Q: What does DFT (r2SCAN) give for gamma-CuBr (F-43m) (remark: of the electrons alone, at long wavelengths)?
A: The optical refractive index is 2.26 and the birefringence δ is 0.000.
Experimentally, it has a refractive index of 2.16 (zincblende, single crystal, at 535 nm, 298 K).

Task: estimate the LAK result for brownmillerite Co2O5Sr2 (Ima2).
Answer: formation energy -2.2 eV atom⁻¹

Task: estimate the PBE0 result for KBaB5O9 (P21/c) (on the r2SCAN structure).
Answer: theoretical minimum direct band gap 7.58 eV

Q: What does DFT (r2SCAN) give for defect chalcopyrite zinc gallium selenide (I-4)?
A: The theoretical energy gap is 2.0 eV.
When it is measured, the band gap is 2.2 eV (defect chalcopyrite, 298 K, approximate).